Calculated properties

r²SCAN run on cubic gallium antimonide [F-43m, no. 216], constant hydrostatic P = −2 GPa, tension ∥ [100], other σ_ij relaxed, σ and ε referenced to the state under P alone finished: lowest phonon frequency (over a small supercell's wavevectors without the translations, negative if imaginary, at 25% tensile strain) = 1.33 THz
r²SCAN run on cubic ruthenium monosilicide [Pm-3m, no. 221], under uniaxial compression along [110], all other stress components relaxed (remark: run without spin, though a magnetic state lies lower at the highest stress) finished: lowest phonon frequency (over a small supercell's wavevectors without the translations, negative if imaginary, at 8% compressive strain) = 0.92 THz
r²SCAN run on cubic aluminum arsenide [F-43m, no. 216], constant hydrostatic P = −2 GPa, tension ∥ [111], other σ_ij relaxed, σ and ε referenced to the state under P alone finished: lowest phonon frequency (over a small supercell's wavevectors without the translations, negative if imaginary, at 15% tensile strain) = 2.75 THz
r2SCAN+rVV10 run on P [Cmce], black-phosphorus-type structure, axes a < c < b, in shear on (010) along [101], other stresses relaxed finished: lowest phonon frequency (over a small supercell's wavevectors without the translations, negative if imaginary, at 14% shear strain) = 2.56 THz
r²SCAN run on cubic platinum dialuminide [Fm-3m, no. 225], fluorite structure, [111] tension superimposed on a constant hydrostatic tension of 2 GPa, other stress components relaxed, stress and strain relative to the hydrostatic state finished: lowest phonon frequency (over a small supercell's wavevectors without the translations, negative if imaginary, at 15% tensile strain) = 0.69 THz
r²SCAN run on VAl3 [I4/mmm], D022 structure, in tension along [100], other stresses relaxed (remark: run without spin, though a magnetic state lies lower at the highest stress) finished: lowest phonon frequency (over a small supercell's wavevectors without the translations, negative if imaginary, at 10% tensile strain) = 3.63 THz, lowest phonon frequency (over a small supercell's wavevectors without the translations, negative if imaginary, at 12.5% tensile strain) = 2.11 THz
r²SCAN run on Ru [Fm-3m], in biaxial tension in (110), equal strains in the plane, free along its normal (remark: past the first instability in r2SCAN) finished: lowest phonon frequency (over a small supercell's wavevectors without the translations, negative if imaginary, at 4% biaxial strain) = -2.30 THz, lowest phonon frequency (over a small supercell's wavevectors without the translations, negative if imaginary, at 8% biaxial strain) = -4.66 THz, lowest phonon frequency (over a small supercell's wavevectors without the translations, negative if imaginary, at 12% biaxial strain) = -5.71 THz